Computed values

compound	symmetry	theory	result
CsCuO (cesium copper oxide)	Cmcm, #63	r2SCAN+rVV10	density ρ 4.67 g cm⁻³; energy relative to the most stable decomposition products -48 meV atom⁻¹; cohesive energy Ec 3.68 eV per atom
SrEuO2 (strontium europium oxide)	R-3m, #166	r2SCAN	heat of formation -2.98 eV per atom